Calculated properties

| formula | space group | experiment | functional | theoretical band gap [eV] |
|---|---|---|---|---|
| Sc5Eu2O9 | C2/m | - | r²SCAN | 0.00 |
| YTlCs2F6 | Fm-3m | - | r²SCAN | 5.31 |
| Tl3SF | Pnma | - | HSE06 | 1.13 |
| CsBiS2 | P21/m | CsBiS2 (γ): band gap = 1.1 eV | r2SCAN+rVV10 | 1.66 |